Compound; Symmetry; System; Functional; Remark; Result; experiment
ordered Hf₀.₂₅Zr₀.₂₅Ti₀.₅Se₂; Pmm2; Ti-site Nb (site 1 of 2), 1 out of 4; DFT (PBEsol); -; ΔE_sub 1.15 eV; -
hedenbergite (CaFeSi₂O₆); -; O-site N (site 1 of 3), 8.33% N-doped; AM05; -; "net spin magnetisation per cell 9 μ_B; largest local spin magnetic moment μ_spin 3.832 μ_B"; -
GeBi₂Te₄; R3̄m; -; LAK; -; calculated E_gap 0.78 eV; band gap = 0.18 eV
ordered Mg₀.₅Cd₀.₅S₀.₅Se₀.₅; P3m1; (112̄0)-oriented surface, 8.3 Å thick film; r2SCAN meta-GGA; doubtful: it includes the strain energy of another functional's geometry; surface energy 0.46 J/m²; -
Sc3In2N5; I4/mmm; (110) surface, 6.8 Å film; SevenNet-l3i5 (machine-learned potential); -; surface energy 0.88 J/m²; -
fcc Cu; -; -; r2SCAN meta-GGA; -; density of states N(E) averaged over approximately E_F ± 0.4 eV 0.321 states/eV per atom; -
TaSiC₂; P3m1; Ta-site Nb (site 1 of 2), 1 out of 8; DFT (PBE); -; "lattice constant a 3.221 Å; c-axis length 11.02 Å; mean dopant-site bond length (CN = 4) 2.092 Å; relative change in mean atomic volume -0.015 %"; -
clausthalite (PbSe); -; -; optB88-vdW; -; calculated smallest valence-to-conduction band gap at the same k-point 0.500 eV; smallest direct gap = 0.29 eV (rocksalt, 300 K, direct)
CSi₃; R3m; Si-site In (next to 3 C), 1 out of 21; DFT (PBE); -; density of states N(E) averaged over approximately E_F ± 0.4 eV 0.143 states/eV per atom; -
HfZrCO; R3m; (112̄0)-oriented surface, 6.5 Å thick film; DFT (PBEsol); -; surface energy 2.88 J/m²; -
Sc₂In; P6₃/mmc; (112̄0)-oriented surface, 7.5 Å thick film; DFT (PBEsol); -; calculated E_gap 0.00 eV; -
AlBN₂; Pmc2₁; (010)-oriented surface, 20.1 Å thick film; DFT (PBE); -; electron affinity (EA) 3.10 eV; -
SnGe2SeTe2; P3m1; (11-20) surface, 6.3 Å film; DFT (PBEsol); -; surface energy 0.45 J/m²; -
CuSn3O4; P4mm; Sb substituting for Sn (site 3 of 3), 1 in 12; DFT-LDA; -; density of states N(E) averaged over approximately E_F ± 0.4 eV 0.136 states/eV per atom; -
MgPb; Pmma; (001)-oriented surface, 16.0 Å thick film; DFT-LDA; -; calculated E_gap 0.00 eV; -
InGaSe2; Cm; sheet, 3 layers; DFT-LDA; -; electron affinity (EA) 4.64 eV; -